DFT results

Formula, Space group, Case, Functional, Result
GeInSbTe₄, -, 2D form, DFT (PBE), average nearest-neighbor distance 2.967 Å; thickness excluding van der Waals radii 10.62 Å; unit cell dimension a 4.285 Å; average nearest-neighbor distance at the 6-coordinate In site 3.042 Å
AlBP₂, #12, "uniaxial ε_[010] = +2%, ε_⊥ = 0", rev-vdW-DF2, average nearest-neighbor distance 2.047 Å; minimum first-shell coordination distance d_min of B 1.769 Å; maximum first-shell B–neighbour separation r_max 2.135 Å
WS2, I-42d, on the lattice of SnS2, DFT (PBEsol), average nearest-neighbor distance 2.259 Å; average nearest-neighbor distance at the 4-coordinate W site 2.259 Å
BaZrAl8, C2/m, "+3.6% uniaxial strain along [010], other dimensions held", r2SCAN meta-GGA, average nearest-neighbor distance 2.724 Å; minimum first-shell coordination distance d_min of Al 2.601 Å; maximum first-shell Al–neighbour separation r_max 3.313 Å
Ni2InSb, Pmma, "+2% uniaxial strain along [001], other dimensions held", DFT (PBE), average nearest-neighbor distance 2.598 Å; minimum first-shell coordination distance d_min of Ni 2.557 Å; maximum first-shell Ni–neighbour separation r_max 2.666 Å
Cu₃VSe₂S₂, #35, "+2.4% biaxial strain parallel to (010), zero out-of-plane strain", r2SCAN meta-GGA, average nearest-neighbor distance 2.277 Å; minimum first-shell coordination distance d_min of Se 2.341 Å; maximum first-shell Se–neighbour separation r_max 2.436 Å
PbSnSe₂, #166, same cell size and shape as PbSnS₂, DFT (PBE), average nearest-neighbor distance 2.947 Å; average nearest-neighbor distance at the 6-coordinate Se site 2.965 Å
NaIn, #59, same cell size and shape as NaCd, DFT (PBEsol), average nearest-neighbor distance 3.112 Å; average nearest-neighbor distance at the 12-coordinate In site 3.250 Å
SnSi₃, #115, "+2% biaxial strain parallel to (110), zero out-of-plane strain", DFT (PBE), average nearest-neighbor distance 2.489 Å; minimum first-shell coordination distance d_min of Sn 2.614 Å; maximum first-shell Sn–neighbour separation r_max 2.614 Å
Sr₂CaTi₃O₉, #65, "uniaxial ε_[010] = +2%, ε_⊥ = 0", DFT-LDA, average nearest-neighbor distance 2.089 Å; minimum first-shell coordination distance d_min of Ca 2.718 Å; maximum first-shell Ca–neighbour separation r_max 2.738 Å
InGaAsSb, Pm, on the lattice of InGaPSb, DFT (PBEsol), average nearest-neighbor distance 2.521 Å; average nearest-neighbor distance at the 4-coordinate As site 2.535 Å
Cd₂Hg₂Se₃Te, #6, under +4.5% shear between [100] and [001], DFT (PBEsol), average nearest-neighbor distance 2.666 Å; maximum first-shell Se–neighbour separation r_max 2.669 Å
MnP-type NiSi, -, under +4.5% shear between [010] and [100], DFT-LDA, average nearest-neighbor distance 2.242 Å; minimum first-shell coordination distance d_min of Si 2.242 Å; maximum first-shell Si–neighbour separation r_max 2.686 Å
Ti₂AgCu, #99, under +3.38% shear between [001] and [100], DFT (PBEsol), average nearest-neighbor distance 2.630 Å; minimum first-shell coordination distance d_min of Ag 2.639 Å; maximum first-shell Ag–neighbour separation r_max 3.241 Å
BaCaVO4, I4mm, on the lattice of SrCaVO4, DFT (PBEsol), average nearest-neighbor distance 2.046 Å; average nearest-neighbor distance at the 9-coordinate Ba site 2.637 Å
FeCo3, Cmmm, "+2.4% biaxial strain in the (001) plane, other dimensions held", DFT (PBEsol), average nearest-neighbor distance 2.478 Å; minimum first-shell coordination distance d_min of Co 2.478 Å; maximum first-shell Co–neighbour separation r_max 2.529 Å
SnGe₂SiO₈, #12, "+1% biaxial strain parallel to (001), zero out-of-plane strain", r2SCAN meta-GGA, average nearest-neighbor distance 1.853 Å; minimum first-shell coordination distance d_min of O 1.784 Å; maximum first-shell O–neighbour separation r_max 2.045 Å
RuNi, #123, "uniaxial ε_[100] = +3%, ε_⊥ = 0", DFT (PBEsol), average nearest-neighbor distance 2.562 Å; minimum first-shell coordination distance d_min of Ni 2.562 Å; maximum first-shell Ni–neighbour separation r_max 2.639 Å
Fe3PtPd, P4mm, on the lattice of Fe3PtNi, DFT (PBEsol), average nearest-neighbor distance 2.511 Å; average nearest-neighbor distance at the 12-coordinate Pd site 2.601 Å
MgCdSSe, #160, "uniaxial ε_[0001] = +2.4%, ε_⊥ = 0", DFT (PBEsol), average nearest-neighbor distance 2.518 Å; minimum first-shell coordination distance d_min of S 2.471 Å; maximum first-shell S–neighbour separation r_max 2.559 Å
Cu2MnBr6, -, "sheet, +1.5% biaxial strain in its plane", DFT (PBE), average nearest-neighbor distance 2.377 Å; thickness excluding van der Waals radii 2.970 Å; minimum first-shell coordination distance d_min of Br 2.359 Å; maximum first-shell Br–neighbour separation r_max 2.520 Å
CuSnO₂, #99, "+3% biaxial strain parallel to (001), zero out-of-plane strain", rev-vdW-DF2, average nearest-neighbor distance 2.072 Å; minimum first-shell coordination distance d_min of Cu 2.003 Å; maximum first-shell Cu–neighbour separation r_max 2.003 Å
TaSbO₅, #6, "uniaxial ε_[010] = +3.6%, ε_⊥ = 0", DFT (PBE), average nearest-neighbor distance 1.965 Å; minimum first-shell coordination distance d_min of Sb 1.962 Å; maximum first-shell Sb–neighbour separation r_max 2.140 Å
YLaAl₂O₆, #164, same cell size and shape as YLuAl₂O₆, DFT (PBE), average nearest-neighbor distance 1.914 Å; average nearest-neighbor distance at the 6-coordinate La site 2.311 Å